Q: What does LAK on r2SCAN geometries give for an O atom (bonded to 1 In and 2 Ga at 1.85 to 2.10 Å) in amorphous In-Ga oxide (In:Ga = 1:2) (defect-free, quenched sample 6) (remark: such values missed their lab check; a learned potential made the glass)?
A: The C_Q(¹⁷O) is 3.81 MHz.

Task: estimate the r2SCAN with semicore states result for an O atom (bonded to 2 Ga and 1 Zn at 1.83 to 1.95 Å) in amorphous ternary oxide containing gallium and zinc in a mole ratio of 5 to 1 (defect-free, quenched sample 7) (remark: such values missed their lab check; a learned potential made the glass).
Answer: C_Q(¹⁷O) 5.17 MHz

Task: estimate the r2SCAN result for an O atom (bonded to 1 In and 3 Zn; 3.07 Å from the defect) at an O vacancy holding two H (charge +2; as one H on metal and a hydroxyl; the missing O was bonded to 2 In and 2 Zn; nearest metals Zn at 1.9 Å, Zn at 1.9 Å, In at 2.6 Å, In at 2.9 Å and Zn at 3.3 Å) in amorphous In-Zn oxide (In:Zn = 1:5) (remark: such values missed their lab check; a learned potential made the glass).
Answer: C_Q(¹⁷O) 2.16 MHz and quadrupolar asymmetry 0.39

Q: What does r2SCAN with semicore states give for an O atom (bonded to 4 In at 2.09 to 2.29 Å) in amorphous In-Ga-Zn-O (In:Ga:Zn = 3:1:1) (defect-free, quenched sample 8) (remark: such values missed their lab check; a learned potential made the glass)?
A: The C_Q(¹⁷O) is 3.10 MHz.